Simulation summary

## rock-salt LaO (Fm-3m)
r²SCAN results
G: 66 GPa
elastic modulus: 170 GPa

## Fe13Si3 (Pm-3m)
r²SCAN results
G: 47 GPa
elastic modulus: 130 GPa

## Ni2Zn3Ge (Fd-3m, No. 227)
r²SCAN results
G: 55 GPa
elastic modulus: 145 GPa

## CuHg2BSe4 (I-4, No. 82)
r2SCAN+rVV10 results
G: 24 GPa
elastic modulus: 65 GPa

## Ba3InN (C2/m, No. 12)
r²SCAN results
G: 7 GPa
elastic modulus: 19 GPa

## W3P (I-42m, No. 121)
r²SCAN results
G: 115 GPa
elastic modulus: 308 GPa

## Mn3NiP2 (Pmc2_1, No. 26)
r²SCAN results
G: 68 GPa
elastic modulus: 167 GPa

## ZnAl2GeN4 (Pmn2_1, No. 31)
r2SCAN+rVV10 results
G: 117 GPa
elastic modulus: 294 GPa